formula  space group  case  theory  remark  result  observed
Zn4PbTe5  R-3m, No. 166  at p = 4 GPa  GGA-PBEsol  -  calculated E_g 0.00 eV  -
InSc2SbO6  R3, No. 146  -  LAK  -  m_h* (harmonic average over directions) 2.526 mₑ  -
zincite (zinc oxide)  -  (10-10) plane strained biaxially by -2.4%  HSE  -  calculated minimum direct band gap 2.482 eV; m_h* (harmonic average over directions) 0.742 mₑ; elastic strain energy 8.900 meV/atom; mean in-plane normal stress in the tension-positive convention -4.671 GPa  unstrained ZnO (P63mc): band gap 3.37 eV (300 K), hole mass 0.59 m_e (overall value)
HgAg2SiSSe3  Cm, No. 8  -  r2SCAN+D3(BJ)  doubtful: it includes the strain energy of another functional's geometry  heat of formation -0.33 eV atom⁻¹  -